Task: estimate the GGA-PBEsol result for cubic Sr4H5F3 (space group P-43m, no. 215).
Answer: longitudinal speed of sound in a polycrystal 5.031 km/s, transverse speed of sound in a polycrystal 2.898 km/s and elastic Debye temperature 379.6 K